compound  symmetry  system  theory  remark  result
magnesium nickel oxide Mg5NiO6  C2/m, #12  -  r2SCAN+U and HSE06  -  highest polar longitudinal frequency 703 cm-1
3C-GaP  -  electrons  HSE06 with spin–orbit coupling  -  highest power factor over relaxation time (300 K) 16 ×10¹⁰ W/(m K² s); highest power factor over relaxation time (600 K) 62 ×10¹⁰ W/(m K² s); highest power factor over relaxation time (900 K) 130 ×10¹⁰ W/(m K² s)
YZrF7  P21  -  r²SCAN  -  highest polar longitudinal frequency 638 cm-1
Ca9O2F14  P-3, #147  -  r²SCAN  -  rms displacement at 298 K (Ca, c) 0.084 Å; rms displacement at 298 K (Ca, perpendicular to c) 0.086 Å; rms displacement at 298 K (O, c) 0.087 Å; rms displacement at 298 K (O, perpendicular to c) 0.082 Å; rms displacement at 298 K (F, c) 0.103 Å; rms displacement at 298 K (F, perpendicular to c) 0.105 Å
BiIrSe  P213  electrons  HSE06 with spin–orbit coupling  -  Seebeck coefficient at 900 K (doping 1e+18 per cm³) -498 μV/K; Seebeck coefficient at 900 K (doping 1e+19 per cm³) -516 μV/K; Seebeck coefficient at 900 K (doping 1e+20 per cm³) -327 μV/K; Seebeck coefficient at 900 K (doping 1e+21 per cm³) -163 μV/K
MgZrIrIn  F-43m  at 600 K  r²SCAN  -  cubic forces at classical thermal displacements percent of harmonic 18; four phonon percent of heat carrying phonons scattering 10; tunnelling percent of conductivity 7
Ba3Sr9Al4O16F4  P422  at 300 K  r²SCAN  -  lattice thermal conductivity (a) 2.1 W/(m K); lattice thermal conductivity (b) 2.1 W/(m K); lattice thermal conductivity (c) 1.9 W/(m K)
yttrium nickel fluoride YNiF5  C2/c, #15  -  r2SCAN+U and HSE06  -  static dielectric constant 6
calcium molybdenum oxide CaMoO4  I4_1/amd, #141  holes  r2SCAN with spin–orbit coupling  The holes are so heavy that they may hop rather than move in bands, which the calculation assumes  Seebeck coefficient at 600 K (doping 1e+18 per cm³) 872 μV/K; Seebeck coefficient at 600 K (doping 1e+19 per cm³) 673 μV/K; Seebeck coefficient at 600 K (doping 1e+20 per cm³) 475 μV/K; Seebeck coefficient at 600 K (doping 1e+21 per cm³) 279 μV/K
Ca-Cu-Sn compound CaCu2Sn2  C2/m, #12  -  r²SCAN  -  mean on site force constant (Ca) 42 N/m; mean on site force constant (Cu) 95 N/m; mean on site force constant (Sn) 104 N/m
NaHSeO4  P2_1/c, #14  -  r²SCAN  without LO-TO splitting  highest zone-center phonon frequency 3146 cm⁻¹
PbFCl-type BaHBr  -  -  r2SCAN+rVV10  -  isochoric specific heat at 298 K 0.263 J/(g K)